DFT results

* NbLaAsO (#129): r2SCAN meta-GGA mean net atomic charge of La from Bader analysis 2.00 e, mean net atomic charge of Nb from Bader analysis 0.76 e, mean net atomic charge of As from Bader analysis -1.41 e, mean net atomic charge of O from Bader analysis -1.34 e
* Ru₂CoScC (#123): r2SCAN meta-GGA mean net atomic charge of Sc from Bader analysis 1.59 e, mean net atomic charge of Co from Bader analysis 0.17 e, mean net atomic charge of Ru from Bader analysis -0.32 e, mean net atomic charge of C from Bader analysis -1.12 e
* potassium yttrium pentafluoride (#62): r2SCAN meta-GGA mean net atomic charge of K from Bader analysis 0.89 e, mean net atomic charge of Y from Bader analysis 2.38 e, mean net atomic charge of F from Bader analysis -0.83 e
* CrNi6Au (P4/mmm): r2SCAN meta-GGA mean net atomic charge of Cr from Bader analysis 0.86 e, mean net atomic charge of Ni from Bader analysis -0.05 e, mean net atomic charge of Au from Bader analysis -0.57 e
* CeNaSe₄ (#125): r2SCAN+rVV10 mean net atomic charge of Na from Bader analysis 0.86 e, mean net atomic charge of Ce from Bader analysis 1.77 e, mean net atomic charge of Se from Bader analysis -0.66 e
* K5MnCl8 (Cmmm): r2SCAN+U+rVV10 mean net atomic charge of K from Bader analysis 0.86 e, mean net atomic charge of Mn from Bader analysis 1.63 e, mean net atomic charge of Cl from Bader analysis -0.74 e
* Ti2Pd5 (C2/c): r2SCAN meta-GGA mean net atomic charge of Ti from Bader analysis 1.53 e, mean net atomic charge of Pd from Bader analysis -0.61 e
* Al₄Ir₅Ta (#123): r2SCAN meta-GGA mean net atomic charge of Ta from Bader analysis 1.38 e, mean net atomic charge of Ir from Bader analysis -2.11 e, mean net atomic charge of Al from Bader analysis 2.29 e
* Zr₃K₂Cl₉ (#12): r2SCAN+rVV10 mean net atomic charge of K from Bader analysis 0.88 e, mean net atomic charge of Zr from Bader analysis 1.59 e, mean net atomic charge of Cl from Bader analysis -0.72 e
* Au₃Mn (#59): r2SCAN meta-GGA mean net atomic charge of Mn from Bader analysis 1.09 e, mean net atomic charge of Au from Bader analysis -0.36 e
* Sn₃AsSe₂ (#15): r2SCAN+rVV10 mean net atomic charge of Sn from Bader analysis 0.85 e, mean net atomic charge of As from Bader analysis -0.81 e, mean net atomic charge of Se from Bader analysis -0.87 e
* K₄RbCs₃Cl₈ (#166): r2SCAN+rVV10 mean net atomic charge of Cs from Bader analysis 0.84 e, mean net atomic charge of Rb from Bader analysis 0.86 e, mean net atomic charge of K from Bader analysis 0.86 e, mean net atomic charge of Cl from Bader analysis -0.85 e
* ThInNaCl₆ (#163): r2SCAN+rVV10 mean net atomic charge of Na from Bader analysis 0.88 e, mean net atomic charge of In from Bader analysis 0.85 e, mean net atomic charge of Th from Bader analysis 2.62 e, mean net atomic charge of Cl from Bader analysis -0.73 e
* ZnAuPdMn (#119): r2SCAN meta-GGA mean net atomic charge of Mn from Bader analysis 0.96 e, mean net atomic charge of Pd from Bader analysis -0.57 e, mean net atomic charge of Au from Bader analysis -0.88 e, mean net atomic charge of Zn from Bader analysis 0.49 e
* HgH₂P₄O₁₂ (#14): r2SCAN meta-GGA mean net atomic charge of Hg from Bader analysis 1.37 e, mean net atomic charge of H from Bader analysis 0.69 e, mean net atomic charge of P from Bader analysis 3.88 e, mean net atomic charge of O from Bader analysis -1.52 e
* Zn₃Pt₄Mn₂ (#12): r2SCAN meta-GGA mean net atomic charge of Mn from Bader analysis 0.99 e, mean net atomic charge of Pt from Bader analysis -0.86 e, mean net atomic charge of Zn from Bader analysis 0.49 e